DFT results

Crystal; Space group; Case; Functional; Remark; Result
NiC2N2SeS; Cm, monoclinic; uniaxial strain ∥ [010]: +1.5%; rVV10; -; minimum optical phonon frequency ω_min at the Γ point (imaginary modes negative) 102.9 cm^-1
Zr5Ni3; P4/mmm; on the lattice of Ti5Ni3; PET-OMat-S (machine-learned potential); -; minimum optical phonon frequency ω_min at the Γ point (imaginary modes negative) 72.52 cm^-1
Ca2AuBi; Fm-3m, cubic; -0.75% (001) biaxial strain; GGA-PBEsol; -; minimum optical phonon frequency ω_min at the Γ point (imaginary modes negative) 35.33 cm^-1
HfTaNi4Si4; Cmmm, orthorhombic; P = 10 GPa; r²SCAN; -; minimum optical phonon frequency ω_min at the Γ point (imaginary modes negative) 105.2 cm^-1
Ga2PBi; I-42d; -; r²SCAN; -; "minimum optical phonon frequency ω_min at the Γ point (imaginary modes negative) 54.27 cm^-1; direction-averaged lattice contribution to the thermal conductivity at 300 K 12.38 W/m·K; in-plane (⊥ c) lattice thermal conductivity at 300 K 13.05 W/m·K; lattice thermal conductivity κL along c at 300 K 11.02 W/m·K; isotropic average of the lattice thermal conductivity tensor at 300 K in the absence of isotopic disorder 12.54 W/m·K"
ordered Mg0.25Hg0.75Se0.75Te0.25; Pmm2, orthorhombic; -; r²SCAN; -; minimum optical phonon frequency ω_min at the Γ point (imaginary modes negative) 10.45 cm^-1
RhPd5; P4/mmm; -3% biaxial strain in the (100) plane, other dimensions held; r²SCAN; -; minimum optical phonon frequency ω_min at the Γ point (imaginary modes negative) 81.30 cm^-1
Ni4Zn3Al; I4/mmm, tetragonal; P = 7.5 GPa; HSE03; -; minimum optical phonon frequency ω_min at the Γ point (imaginary modes negative) 170.2 cm^-1
Mn6N; P-31m, trigonal; +0.8% (0001) biaxial strain; r²SCAN; -; minimum optical phonon frequency ω_min at the Γ point (imaginary modes negative) 175.8 cm^-1
LiIrBi2O6; R3; -; r²SCAN; -; minimum optical phonon frequency ω_min at the Γ point (imaginary modes negative) 91.75 cm^-1
In2Al5As4Sb3; R3m, rhombohedral; -; GGA-PBEsol; -; minimum optical phonon frequency ω_min at the Γ point (imaginary modes negative) 25.55 cm^-1
ordered Ta0.5Nb1.5Se; P4mm, tetragonal; +3% biaxial strain in (001), no Poisson relaxation; r²SCAN+D3(BJ); -; minimum optical phonon frequency ω_min at the Γ point (imaginary modes negative) 46.71 cm^-1
Rh3Ga2Al; P4/mmm, tetragonal; -; GGA-PBEsol; -; minimum optical phonon frequency ω_min at the Γ point (imaginary modes negative) 87.49 cm^-1
Ti4Ta4SiGe3; Amm2; +2.4% biaxial strain in the (100) plane; r²SCAN; -; minimum optical phonon frequency ω_min at the Γ point (imaginary modes negative) -47.23 cm^-1
AgAuSn; I4mm, tetragonal; -; HISS; -; minimum optical phonon frequency ω_min at the Γ point (imaginary modes negative) 67.77 cm^-1
Ta2Cu; I4/mmm; -; AM05; -; minimum optical phonon frequency ω_min at the Γ point (imaginary modes negative) 97.70 cm^-1
ordered Ge0.25Si0.75C; P-4m2, tetragonal; uniaxial ε_[001] = +3%, ε⊥ = 0; GGA-PBEsol; -; "minimum optical phonon frequency ω_min at the Γ point (imaginary modes negative) 200.8 cm^-1; relative permittivity εr (electronic contribution, averaged over directions) 7.416; isotropically averaged refractive index n(λ → ∞) 2.723"
PdPtBr6; R-3, rhombohedral; -; r²SCAN; doubtful: a missing or small moment may come from starting with too little spin, or none; minimum optical phonon frequency ω_min at the Γ point (imaginary modes negative) 58.47 cm^-1
Hf2RuCu; Fm-3m, cubic; uniaxial strain ∥ [110]: -0.8%; HSE; -; minimum optical phonon frequency ω_min at the Γ point (imaginary modes negative) 119.7 cm^-1
kesterite-type Cu2ZnGeTe4; -; -0.5% (110) biaxial strain; r²SCAN; -; minimum optical phonon frequency ω_min at the Γ point (imaginary modes negative) 55.90 cm^-1
PtAg2Cu3; P-6m2, hexagonal; -; r²SCAN; -; minimum optical phonon frequency ω_min at the Γ point (imaginary modes negative) 39.69 cm^-1
AlGaSe2; Cm; -; HSE06+D3(BJ); -; minimum optical phonon frequency ω_min at the Γ point (imaginary modes negative) 55.21 cm^-1
In2Al2N3P; Cm, monoclinic; -; r²SCAN; -; minimum optical phonon frequency ω_min at the Γ point (imaginary modes negative) 90.68 cm^-1
Sc2AsTe; P6_3/mmc, hexagonal; -; optB88-vdW; -; minimum optical phonon frequency ω_min at the Γ point (imaginary modes negative) 81.55 cm^-1